SevenNet-l3i5 (machine-learned potential) gives ordered ZnSe0.5Te0.5 (P-4m2) an elastic constant C44 of 30.06 GPa, a Poisson's ratio (Hill average) of 0.324, a longitudinal speed of sound in a polycrystal of 3.873 km/s, a transverse speed of sound in a polycrystal of 1.977 km/s and an elastic Debye temperature of 221.2 K.

PET-OMat-S+D3(BJ) (machine-learned potential) predicts that Bi2Sb4Te9 (C2/m) has a lowest optical phonon at the zone centre (negative if imaginary) of 31.15 cm⁻¹.

PBE+D3(BJ) predicts that As substituting for S (next to 3 Nb) in NbMoSSe3 (P3m1) (1 in 6) has a density of states within about 0.4 eV of the Fermi level of 0.396 states/eV per atom.

r2SCAN predicts that a platinum atom occupying a titanium lattice site in Sr2TiFeO6 (P4/mmm) (sublattice concentration 1/4) has a density of states within about 0.4 eV of the Fermi level of 0.087 states/eV per atom, a spin polarisation near the Fermi level of 29.98 % and a largest spin moment on one atom of 3.230 μB.

PBE predicts that a neutral nitrogen-site vacancy (site 3 of 4) in GeSi2N4 (R3m) (28-site supercell, all Δμ = 0 relative to the elemental phases) has a formation energy of 4.84 eV.

PBEsol gives a neutral aluminum interstitial in ordered In0.5Ga0.25Al0.25N (P21) (32-site supercell, all Δμ = 0 relative to the elemental phases) a formation energy of 4.21 eV.

PBE gives Li3NbTe2S2 (Cmm2) a shear modulus (Hill average) of 5.87 GPa, a Young's modulus (Hill average) of 14.75 GPa, a highest zone-centre vibration of the computed cell of 455.3 cm⁻¹, an energy of mixing from Li3NbS4 and Li3NbTe4 in the P-43m structure of -9.916 meV/atom, a Poisson's ratio (Hill average) of 0.257 and a longitudinal speed of sound in a polycrystal of 2.527 km/s.

SevenNet-l3i5 (machine-learned potential) predicts that the (11-20) Sn2CGe surface (P3m1) (3.9 Å thick film) has a surface energy of 0.48 J/m².

PBEsol gives ellisite (Tl3AsS3) a formation energy of -0.29 eV per atom.

MACE-MPA-0 (machine-learned potential) gives the (11-20) surface of PbSb2O6-type CaSb2O6 (P-31m) (10.5 Å film) a surface energy of 1.26 J/m².

PBE predicts that a tungsten atom occupying a sodium lattice site in NaGa4 (I4/mmm) (sublattice concentration 1/5) has a density of states within about 0.4 eV of the Fermi level of 0.322 states/eV per atom.

r2SCAN predicts that Mo4GaSe8 (F-43m) has a largest spin moment on one atom of 0.182 μB.

PET-OMat-S (machine-learned potential) gives the (11-20) Li3AgPCl surface (R3m) (10.6 Å thick film) a surface energy of 0.27 J/m².

Measurements on NaCl (Fm-3m) find an ionisation energy of 8.54 eV (photoelectric threshold). revPBE gives a (110) slab of halite (sodium chloride) (15.8 Å thick film) an ionization potential of 6.15 eV.

r2SCAN gives the (11-20) surface of Al2CS (R3m) (5.2 Å film) (remark: doubtful: it includes the strain energy of another functional's geometry) a surface energy of 1.46 J/m².

PBE predicts that a neutral carbon-site vacancy (next to 1 Ga and 3 Nb) in GaNbC2 (P63mc) (32-site supercell, all Δμ = 0 relative to the elemental phases) has a formation energy of 1.37 eV.